SnTiNiSe3 (P2_1/m, monoclinic) by r²SCAN+rVV10 -> average volume per atom 20.9 Å3/atom